Compound & Space group & System & Theory & Remark & Result \\
\hline
α-cristobalite SiO$_{2}$(101) surface with a single-silanol density of 4.9 nm⁻² & - & reaction O-Sb(NMe2)2* + H2S → O-Sb(NMe2)(SH)* + HNMe2 (co-reactant's ligand exchange; following O-H* + Sb(NMe2)3 → O-Sb(NMe2)2* + HNMe2; the grafted Sb is bonded to one O of the surface), surface supercell of 1.63 nm² & ωB97M-V//r2SCAN+rVV10 & not checked against measurements & binding energy before reaction (negative if bound) -0.39 eV; E$_{rxn}$ (separated products vs. separated reactants) -0.38 eV; pre-desorption reaction energy, from separated reactants to adsorbed products -0.76 eV; energy of desorption of the gaseous product 0.39 eV \\
WC & P$\bar{6}$m2 & Bi-for-C substitution, Δμ$_{i}$ ≤ 0 and vacancy E$_{f}$ ≥ 0 as the only bounds on the rich limits, no limits from other compounds & optB86b-vdW on r2SCAN geometries & not checked against measurements & Bi impurity formation energy in the W-rich limit, referenced to bulk Bi 10.95 eV; Bi impurity formation energy in the C-rich limit, referenced to bulk Bi 11.44 eV \\
pristine (110) facet of Ta & - & ordered monolayer of the thiol C7H8S (R-SH → RS* + ½ H2, R = benzyl), molecules packed at 5.21 per nm², 2 to a cell & rev-vdW-DF2 & - & number of adsorbate–surface bonds averaged over the molecules 3.5 per molecule; average S–Ta bond length (molecule–surface) 2.58 Å \\
CH$_{3}$CH(CH$_{3}$)OH* dissociation to CH$_{3}$C(CH$_{3}$)OH* + H* on CO/Ru(0001) with 9.8 CO species/nm² & - & A = 1.02 nm² & rev-vdW-DF2 & the barrier may be too high, as the path starts above the reactants' lowest state; the barrier may be too low, as DFT didn't follow the whole path & C-H bond length in the transition state (breaking bond) 1.80 Å; imaginary frequency of the transition state (magnitude, rigid slab) 264 1/cm; total net Bader charge of the adsorbed species in the TS geometry 0.45 e; ZPVE correction to the forward barrier height -0.19 eV \\
heavily Zn-doped 4H-SiC (P6_3mc) with 2.78% substitution on the Si sublattice (1.3×10²¹ cm⁻³) & - & neutral impurity under periodic boundary conditions, hexagonal-layer site surrounded by 4 C, site-symmetry group 3m, cell held at the undoped r2SCAN lattice, without spin-orbit coupling & HSE06 on r2SCAN geometries & not checked against measurements; another form is close in energy, and other methods may prefer it; the valence band edge is ill-defined & change in energy with doping of the lowest level split from the top of the valence band, for majority spin -0.344 eV; share of the majority-spin VBM spectral weight carried by the lowest split level 25 %; dopant-induced shift ΔE of the second-lowest sublevel of the majority-spin valence-band edge 0.133 eV; host VBM character of the second-lowest VBM-derived majority-spin level 72 % \\
Si(100)-(2×1), with one H on each dimer atom, then modified (H replaced by Cl: 1.7 per nm²) & - & recoil ejection of SiCl from the surface, kick along the outward normal to the group SiCl as a whole, which has 3 Si-Si bonds to the surface and whose Si lies 1.95 Å below the highest atom, 1.18 nm² cell at 0 K, one trajectory after a recoil of 10.16 eV & r2SCAN molecular dynamics & - & normal kinetic energy of SiCl at 9.44 fs 9.16 eV; normal kinetic energy of SiCl at 19.55 fs 6.99 eV; normal kinetic energy of SiCl at 32.52 fs 4.45 eV; normal kinetic energy of SiCl at 47.51 fs 3.01 eV; normal kinetic energy of SiCl at 65.11 fs 2.12 eV; normal kinetic energy of SiCl at 87.11 fs 1.29 eV \\
a-InZnO (In:Zn = 1:2) & - & O atom (bonded to 2 In and 2 Zn; 2.77 Å from the defect) at an O vacancy with two H 4.3 Å away (charge 0; as two H on metals; the missing O was bonded to 4 In; the metals nearest to the vacant site are In at 2.2 Å, In at 2.7 Å, In at 2.7 Å, In at 2.9 Å and Zn at 3.0 Å) & HSE06 on r2SCAN geometries & such values missed their lab check; a learned potential made the glass; includes a lasting rearrangement of the glass & C_Q (e²qQ/h) of ¹⁷O 2.48 MHz \\
cubic In$_{2}$O$_{3}$ & - & Bi-for-In substitution, indium site of C2 point symmetry, charge q = +2, scattering from mobile carriers omitted, [defect] = 1 × 10²⁶ m⁻³ & PBEsol (partly with r2SCAN force constants) + T-matrix and Boltzmann transport & the same calculation in r2SCAN missed its lab check on dopants that give free carriers & average phonon-defect scattering rate at 0.5 THz due to the mass difference only 0.012 ns⁻¹; average phonon-defect scattering rate at 1 THz due to the mass difference only 0.22 ns⁻¹; average phonon-defect scattering rate at 1.5 THz due to the mass difference only 1.5 ns⁻¹; average phonon-defect scattering rate at 2 THz due to the mass difference only 7.8 ns⁻¹; average phonon-defect scattering rate at 3 THz due to the mass difference only 36 ns⁻¹; average phonon-defect scattering rate at 4 THz due to the mass difference only 31 ns⁻¹ \\
a 4-atom Mg cluster on Mo(110) & - & unreacted with the surface & DFT-PBEsol & the same calculation in r2SCAN+rVV10 missed its lab check; a larger cell may hold a lower, longer shape & energy change on going from the flat-lying to the heaped or upright form 1.53 eV \\
reaction Rh(cod)(Cp)* → Rh(cod)* + (Cp)* on Rh(111) precovered with 7.6 O per nm² & - & 1.57 nm² cell, cod: 1,5-cyclooctadiene & RPBE//rev-vdW-DF2 & the layer rearranges into a higher form than its reference, and a lower one may exist; the layer has a lower arrangement that the search missed; the search may have missed a lower arrangement of the layer; the path may rise further; only an estimate, as no saddle converged; the reactant is unbound in this method, so this means little & energy barrier for the surface reaction from the adsorbed initial state 0.85 eV \\
SiH$_{2}$Cl$_{2}$* → SiH$_{2}$Cl* + Cl* on the Si-terminated NiSi$_{2}$(111) surface with 5.2 CH$_{2}$CHCH$_{2}$/nm² preadsorbed & - & A = 1.15 nm² & harmonic transition-state theory on RPBE//rev-vdW-DF2 & the surface itself rearranges; the layer has a lower arrangement that the search missed; the layer rearranges into a higher form than its reference, and a lower one may exist; the search may have missed a lower arrangement of the layer; the barrier may be too low, as DFT didn't follow the whole path & log10 of the site-normalized backward rate constant in s⁻¹ at unit coverages, 300 °C 3.0 \\
wurtzite GaN with Zn on 4.17% of the cation sites and Ge on 4.17% of the cation sites & - & stress-free, one quasi-random Ga44Zn2Ge2N48 cell, uniform polarization reversal through the layered hexagonal structure & DFT (LDA) & not checked against measurements & energy barrier to polarisation reversal, ΔE$_{b}$ 475.3 meV per formula unit; ΔE between final and initial polarization states, E$_{final}$ − E$_{initial}$, with dopants kept on their original sites 0.5 meV per formula unit; P$_{s}$ along c (ΔP/2) 136.7 μC cm⁻² \\
Mo((CH3)3CN)2(N(CH3)2)2 adsorbed on Si-terminated tetragonal MoSi2(112) precovered with 4.8 Cl per nm² & - & A = 1.65 nm² & RPBE//rev-vdW-DF2 & the same calculation in rev-vdW-DF2 missed its lab check on clean surfaces; the surface itself rearranges; the layer rearranges into a higher form than its reference, and a lower one may exist & adsorption energy, with more negative values meaning stronger binding 2.63 eV \\
surface reaction Si$_{3}$H$_{8}$_ad → SiH$_{3}$SiH$_{2}$SiH$_{2}$_ad + H_ad on Si-terminated WSi$_{2}$(112) (tetragonal phase) in the presence of 8.0 coadsorbed Cl per nm² & - & A = 1.24 nm² & harmonic transition-state theory on r2SCAN+rVV10//rev-vdW-DF2 & the same calculation in rev-vdW-DF2 missed its lab check on clean surfaces' barriers; the surface itself rearranges; the layer rearranges into a lower form than its reference; the layer has a lower arrangement that the search missed; counts from the reactant's rearranged layer; the top may be too high, as its layer is in a higher form than the reactant's; may include a further rebuilding of the surface & log10 of the forward rate constant in s⁻¹ at 200 °C 2.2; log10 of the forward rate constant in s⁻¹ at 300 °C 3.6; log10 of the forward rate constant in s⁻¹ at 400 °C 4.6 \\
rutile GeO$_{2}$:H (P42/mnm) with H_O on 3.12% of O sites, 2.2×10²¹ cm⁻³ & - & periodic dopants in charge state q = 0, undoped lattice parameters from r2SCAN, w/o SOC & TASK on r2SCAN geometries & not checked against measurements & computed intrinsic band gap of the host material 3.378 eV \\
pristine (111) facet of Ir & - & ordered monolayer of the sulfonic acid C8H18O3S (R-SO3H → RSO3* + ½ H2, R = octyl), molecules packed at 5.24 per nm², 1 to a cell & r2SCAN+rVV10 on rev-vdW-DF2 geometries & this kind of calculation missed its lab check; such changes were mostly too negative & work-function modification Δϕ due to the coating -3.56 eV \\
a-GaZnO (Ga:Zn = 1:1) & - & O atom (neighbours Zn at 1.90 Å (which has 5 O), Zn at 1.94 Å (4 O), Zn at 1.95 Å (4 O)), defect-free, melt-quenched sample 5 & DFT-r2SCAN & not checked against measurements; a learned potential made the glass & initial-state chemical shift of the O 1s binding energy from its mean in the defect-free film -0.51 eV \\
the reaction Ti(N(CH3)2)2Cl2* → Ti(CH3NCH2)(N(CH3)2)Cl2* + H* on Si-terminated C54-TiSi2(111) precovered with 3.7 N(CH3)2 per nm² & - & 1.36 nm² cell & optB88-vdW//rev-vdW-DF2 & the same calculation in rev-vdW-DF2 missed its lab check on clean surfaces' barriers & energy barrier for the surface reaction from the adsorbed initial state 1.55 eV; E$_{a}$,app (from the gas-phase reactant) 0.87 eV \\
hexagonal BN & - & C–vacancy complex (C$_\text{B}$–Vac$_\text{N}$), at the measured lattice, charge +1, spin 1/2, about C2v symmetry, nucleus: N with 3 B at 1.42 to 1.45 Å, 4.03 Å from the atom with the most spin, mean of 2 alike & PBEsol on HSE06 geometries & - & ¹⁴N Fermi contact hyperfine constant 10.3 MHz; ¹⁴N anisotropic hyperfine constant b (A∥ = a + 2b) 1.57 MHz; C$_{Q}$(¹⁴N) -0.47 MHz; local spin population from Voronoi analysis 0.021 electrons \\
α-GeSe & Pnma & Sn on Se's site & DFT-HSE06 & - & nearest-neighbour Sn–Ge distance, charge state +4 2.67 Å; Sn dopant offset from the lattice site at q = +4 1.90 Å; nearest-neighbour Sn–Ge distance, charge state +2 2.67 Å; Sn dopant offset from the lattice site at q = +2 0.90 Å \\
Al(C$_{2}$H$_{5}$)F$_{2}$* → Al(C$_{2}$H$_{5}$)F* + F* on Al/Ru-terminated RuAl(110) & - & - & r2SCAN+rVV10//rev-vdW-DF2 & this method puts whole depositions too far uphill; the slab's lower magnetic state isn't used & Δ$_{r}$E for separately adsorbed species 0.64 eV \\
a-InGaZnO (In:Ga:Zn = 2:1:3) & - & O atom (bonded to 3 Zn; to 1 Ga and 3 Zn without the defect; 2.64 Å from the defect) at interstitial H (charge -1; as a hydroxyl; nearest metals Zn at 2.4 Å, Ga at 2.4 Å, In at 2.6 Å, In at 2.8 Å and Zn at 3.0 Å) & DFT-r2SCAN & not checked against measurements; a learned potential made the glass; metals trap two of the electrons, and in HSE06 such forms are almost never as stable as charge +1; without the cell's charged background, about 0.2 eV higher per unit of positive charge; with the core hole its sign may differ & initial-state chemical shift of the O 1s binding energy from its mean in the defect-free film -0.84 eV; initial-state O 1s core-level binding energy shift relative to the same atom in the defect-free structure -0.71 eV \\
bulk AlAs (F-43m) in which 3.12% of the aluminum sites are occupied by cadmium (impurity density 6.8×10²⁰ cm⁻³) & - & periodic dopants in charge state q = 0, undoped lattice parameters from r2SCAN, w/o SOC & DFT-r2SCAN & the same calculation in HSE06 missed its lab check & computed shift in band-gap energy when the undoped host is given as many holes, balanced by a uniform negative background charge 0.025 eV; m*$_{h}$,opt of the undoped host at matched carrier density with jellium compensation 0.554 m₀; bare plasma energy of the undoped host with the same number of holes in jellium 1.30 eV \\
Ge(110) with one H on every top Ge atom after H→Cl exchange of 0.7 per nm² & - & reaction H(surface) + 1/2 Cl2(g) → Cl(surface) + 1/2 H2(g), cell area 1.36 nm² & r2SCAN+rVV10 & this method missed its lab check on metals & mean energy of reaction for building up this coverage from zero -1.70 eV \\